DFT results

crystal, symmetry, system, theory, E(ε) − E(0) [meV atom⁻¹], uniaxial stress (tension positive) [GPa]
SbSI, Pnma, +0.75% uniaxial strain along [001], PET-OMAD-S+D3(BJ) (machine-learned potential), 0.130, 0.218